Computed values

1. body-centered cubic Ba: revPBE isotropic shear modulus 5.23 GPa, isotropic modulus of elasticity E 12.9 GPa, ν (polycrystalline) 0.234, stiffness matrix element C11 10.8 GPa, stiffness matrix element C12 6.7 GPa, stiffness matrix element C13 6.7 GPa [experimental value: shear modulus 4.91 GPa, Young's modulus 12.4 GPa (bcc), Poisson's ratio 0.28 (A2, 298 K), C11 12.6 GPa (single crystal), C12 8 GPa (single crystal)]
2. K2Hg(CN)4 in Fd-3m: PBE+D3 isotropic shear modulus 2.49 GPa, isotropic modulus of elasticity E 7.11 GPa, ν (polycrystalline) 0.426, stiffness matrix element C11 21.1 GPa, stiffness matrix element C12 13.4 GPa, stiffness matrix element C13 13.4 GPa
3. KYbW2O8 in C2/c: PBE+U local spin moment on Yb 0.84 Bohr magnetons
4. K₂Mn(SO₄)₂·2H₂O in P-1: PBE+D3 (remark: D3 may have made this false) ΔE_f -1.5 eV per atom [experimental value: K2Mn(SO4)2(H2O)2 (phase not stated): formation enthalpy -743.7 kcal/mol (298 K)]